Calculated properties

- Tl$_2$PbBe$_2$F$_8$ (space group R$\bar{3}$m): r2SCAN+rVV10 E$_f$ -2.86 eV atom⁻¹
- Zn2BeO3 (space group Imm2), (100) surface, ending in Zn2BeO3 over Zn2BeO3: DFT (r2SCAN) surface energy per unit area 1.04 J/m2
- TlRe3Se4Cl2 (space group P-1), S on Cl's site, site 2i at 0.08 0.92 0.24, in the growth that favours it most: r2SCAN+rVV10 with HSE06 band edges defect formation energy at the valence band maximum (q = -1) 1.96 eV
- L12 Pd$_3$Sn (space group Pm$\bar{3}$m), (110) slab, top layer a half layer of Pd, then PdSn: DFT (r2SCAN) surface energy per unit area 1.50 J/m2
- Ba$_3$Cu$_2$Ag$_4$ (space group C2/m), (010) slab, top layer Ba$_3$Cu$_2$Ag$_4$, then Ba$_3$Cu$_2$Ag$_4$: DFT (r2SCAN) Δz of surface Ba (positive away from the slab center) -0.14 Å, Δz of surface Cu (positive away from the slab center) -0.18 Å
- Ga$_{0.378}$In$_{0.622}$Sb (space group F$\bar{4}$3m), statistically disordered mixed crystal: hybrid DFT (HSE06) calculated bandgap 0.46 eV
- ScIn(PO$_4$)$_2$ (space group I$\bar{4}$m2), (110) slab, top layer 2 O, then ScP, from the bulk band edges: hybrid DFT (HSE06) ionization potential (IP) 9.47 eV
- CaHfS3 (space group Pnma), N on S's site, site 4c at 0.47 0.25 0.62, in the growth that favours it most: r2SCAN with HSE06 band edges ΔH$_f$ (E$_F$ = E$_{VBM}$ + E$_g$/2) 1.50 eV
- Cr(BF$_4$)$_2$ (space group C2/c), (10$\bar{1}$) slab, top layer F, then F and B, from the bulk band edges: r2SCAN+U CBM depth below vacuum 4.90 eV
- Fe$_2$Pd$_7$ (space group Fmmm), neutral vacancy on the palladium sublattice, site 4a at 0 0 0, Pd-rich: DFT (r2SCAN) formation energy E$_f$ 1.19 eV
- Sb1.5Bi0.5Se3 (space group Pnma), random alloy: r2SCAN+rVV10 E$_f$ -0.32 eV atom⁻¹
- BZO (space group R$\bar{3}$c), oxygen self-interstitial: hybrid DFT (HSE06) (remark: further charges may be stable) charge-state transition level (0/2-) referenced to the VBM 2.63 eV, charge-state transition level (0/2-) under the CBM 2.07 eV
- Bi$_2$Se$_2$S (space group R3m), substitutional fluorine on the sulfur site: r2SCAN+rVV10 with HSE06 band edges charge-state transition level (+/0) referenced to the VBM 1.11 eV, charge-state transition level (+/0) under the CBM 0.00 eV
- wurtzstannite copper zinc tin sulfide, substitutional aluminum on the zinc site, in the growth that favours it most: r2SCAN with HSE06 band edges (remark: further charges may be stable) ΔH$_f$ (E$_F$ = E$_{VBM}$ + E$_g$/2) 0.45 eV
- CuAlBr4 (space group P-42c), Se on Br's site: r2SCAN+rVV10 with HSE06 band edges (remark: further charges may be stable) spectral width of the emission at T = 300 K (e⁻ capture, initial q = 0) 0.30 eV
- Cd3(BO3)2 (space group Pnnm), (001) surface, ending in Cd over 2 O: DFT (r2SCAN) Δz of surface Cd (positive away from the slab center) -0.27 Å